Compound, Symmetry, Case, Theory, "Distance from the Sb atom to its nearest neighbour, Te (charge 0) [Å]", Displacement of the Sb atom from the lattice site (charge 0) [Å]
zinc-blende CdTe, F-43m, Sb on Cd's site, r²SCAN+rVV10, 2.93, 0.96